PBEsol on rescaled r²SCAN geometries run on Ru (space group P63/mmc), F-S pair (F off-centre on a vacant Ru site and S on Ru's site), 96-site supercell (remark: not checked against measurements; may include binding to the vacancy beside F; the two sharing one site, which wasn't tried, may be lower; the interaction reaches far, so further shells and periodic images may matter; only an order of magnitude, with no vibrational entropy) finished: base-10 logarithm of the mass-action constant for pair formation at 100 °C (dilute solution, concentrations per host atom) = 18.3, base-10 logarithm of the mass-action constant for pair formation at 400 °C (dilute solution, concentrations per host atom) = 10.2